MgZnSn2Se4 (Pm), 2 + 2 superlattice by DFT (PBEsol) => average distance d<sub>avg</sub> from Zn to the 4 nearest atoms 2.485 Å, average distance d<sub>avg</sub> from Mg to the 4 nearest atoms 2.586 Å